| Compound | Symmetry | System | Method | Remark | ω_max(Γ) [cm-1] |
|---|---|---|---|---|---|
| P | - | two-dimensional (2D) nanosheet, -1.6% biaxial strain in its plane | SevenNet-l3i5 (machine-learned potential) | without LO-TO splitting | 437 |
| MgZnNF | P-6m2, no. 187 | - | SevenNet-0 (machine-learned potential) | without LO-TO splitting | 415 |